Calculated properties

trigonal CaMg6Y2 (#162)
functional: LDA
electronic DOS in a window of about ±0.4 eV centered on the Fermi energy: 0.903 states/eV per atom

Sc3RuPt2, film, in (10-10) orientation,, around 12 Å thick, {211} surface in the parent cubic setting
functional: r2SCAN
E_vac − EF: 3.54 eV

Cs2Ca2PAs (P4mm)
functional: r2SCAN+D4
theoretical largest eigenvalue gap in the neighborhood of the Fermi level: 1.934 eV
theoretical gap between the highest occupied and lowest unoccupied levels: 1.934 eV

hexagonal LaRh6Si3Sb (#187), neutral missing Si atom, 33-atom host supercell
functional: PBEsol
electronic DOS in a window of about ±0.4 eV centered on the Fermi energy: 0.443 states/eV per atom

triclinic SrYO (#2), neutral missing Sr atom (12-fold site), relative to the pure elements, supercell of 36 atoms
functional: HSE06
remark: doubtful: it includes the strain energy of another functional's geometry
formation energy E_f: 0.99 eV

tetragonal IrPtNi3Al5 (#99), (110) surface plane, film thickness 4.1 Å
functional: r2SCAN
average nearest-neighbor distance ⟨dNN⟩: 2.463 Å
z_max − z_min of the slab's atomic positions: 2.212 Å
minimum interatomic distance: 2.414 Å

alpha-SrGeP2O8, neutral H interstitial, 48-atom host supercell
functional: LDA
net magnetic moment of the simulation cell (spin only): 1.001 μB
max. atomic spin moment ms: 0.381 μB

tetragonal LaYAgZn (#99), neutral missing Y atom, relative to the pure elements, supercell of 32 atoms
functional: PET-OMat-S (machine-learned potential)
formation energy E_f: 1.99 eV

triclinic Sc6GeAs2Te3 (#2), neutral Ge antisite on the Sc site (next to 2 As, 1 Ge and 3 Te), 36-atom host supercell
functional: PBEsol
electronic DOS in a window of about ±0.4 eV centered on the Fermi energy: 0.348 states/eV per atom

monoclinic LaZnF5 (#15), neutral Cu interstitial, relative to the pure elements, supercell of 28 atoms
functional: r2SCAN
formation energy E_f: 3.21 eV

Fe2AlSi (P4/mmm), Co substituting for Fe, 1 in 16
functional: PET-OMat-S (machine-learned potential)
ΔE_sub: -0.47 eV

tetragonal Ta3W2Ru (#123)
functional: vdW-DF2
electronic DOS in a window of about ±0.2 eV centered on the Fermi energy: 0.572 states/eV per atom